Simulation summary

[DFT-PBEsol] Ni6NbSb (space group P-6m2): electrical resistivity of a square nanowire 8 nm wide at 300 K = 30.6 μΩ·cm
[DFT-PBEsol] SnAlK (space group P4/nmm): electrical resistivity of a square nanowire 8 nm wide at 300 K = 54.3 μΩ·cm
[DFT-PBEsol] Al2Pd2Ba (space group I4/mmm): electrical resistivity of a square nanowire 8 nm wide at 300 K = 20.8 μΩ·cm
[DFT-PBEsol] ZnY2H2 (space group I4/mmm): electrical resistivity of a square nanowire 8 nm wide at 300 K = 28.7 μΩ·cm
[DFT-PBEsol] Ta2CrOs (space group Fm-3m): electrical resistivity of a square nanowire 8 nm wide at 300 K = 30.2 μΩ·cm
[DFT-PBEsol] rock-salt ZrN (space group Fm-3m): electrical resistivity of a square nanowire 8 nm wide at 300 K = 17.1 μΩ·cm
[DFT-PBEsol] AlPtRhLi (space group F-43m): electrical resistivity of a square nanowire 8 nm wide at 300 K = 15.1 μΩ·cm
[DFT-PBEsol] ThSbSe (space group P4/nmm): electrical resistivity of a square nanowire 8 nm wide at 300 K = 26.8 μΩ·cm
[DFT-PBEsol] GaLa3N (space group R-3c): electrical resistivity of a square nanowire 8 nm wide at 300 K = 76.8 μΩ·cm
[DFT-PBEsol] Ag2NaSb (space group Cmcm): electrical resistivity of a square nanowire 8 nm wide at 300 K = 28.0 μΩ·cm
[DFT-PBEsol] ThLu2S (space group R-3m): electrical resistivity of a square nanowire 8 nm wide at 300 K = 44.0 μΩ·cm
[DFT-PBEsol] Ru2TaTi (space group Fm-3m): electrical resistivity of a square nanowire 8 nm wide at 300 K = 53.3 μΩ·cm
[DFT-PBEsol] GaRuCoY2 (space group Imm2): electrical resistivity of a square nanowire 8 nm wide at 300 K = 55.9 μΩ·cm
[DFT-PBEsol] Bi3YLa2Te2 (space group I4/mmm): electrical resistivity of a square nanowire 8 nm wide at 300 K = 44.1 μΩ·cm
[DFT-PBEsol] Ru2ZrSi2 (space group I4/mmm): electrical resistivity of a square nanowire 8 nm wide at 300 K = 25.0 μΩ·cm
[DFT-PBEsol] dirhodium phosphide (space group Fm-3m): electrical resistivity of a square nanowire 8 nm wide at 300 K = 15.7 μΩ·cm